First-principles data

With HISS, we obtain for a Si dangling bond (backed by two Si and one Ge) with added OH near the interface of SiO2 on Si0.5Ge0.5(001) strained to Si (0.8 Å into the Si0.5Ge0.5 from interface 2) (remark: one site in one model; shallow levels aren't counted; a lower structure may be missing; its depth differs with its charge) a sole stable charge state within the Si0.5Ge0.5 band gap of 0.00 e.